[scalar-relativistic PBE0] an isolated pair of neutral Al and K atoms, lowest electronic state found, head-on collision, by centre-of-mass energy (remark: not checked against measurements): closest-approach distance at 1 eV = 2.250 Å, closest-approach distance at 3 eV = 1.948 Å, closest-approach distance at 10 eV = 1.563 Å, closest-approach distance at 30 eV = 1.254 Å, closest-approach distance at 100 eV = 0.936 Å, closest-approach distance at 300 eV = 0.642 Å
[HISS] N on O's site in amorphous InGaZnO4 (cooled at 270 K/ps), at an O site originally bonded to Ga at 1.83 Å, Ga at 1.99 Å, In at 2.21 Å, In at 2.45 Å (remark: a learned potential made the glass; not checked against measurements, and a related check on crystals missed; a single hole may be bound too weakly; one site in one model; may include the glass's own relaxation): effective Hubbard correlation energy U of the defect = 0.28 eV